Computed values

1. MgAg2 in Fd-3m: vdW-DF electronic DOS in a window of about ±0.2 eV centered on the Fermi energy 0.376 states/eV per atom, arithmetic mean of the Voigt and Reuss shear moduli 21.32 GPa, modulus of elasticity (Hill average) 57.29 GPa, C11 78.32 GPa, C12 52.43 GPa, C44 29.78 GPa
2. ordered In0.5Ga0.25Al0.25Sb in P1: PBE energy per atom referenced to the Pm atomic arrangement 0.455 meV/atom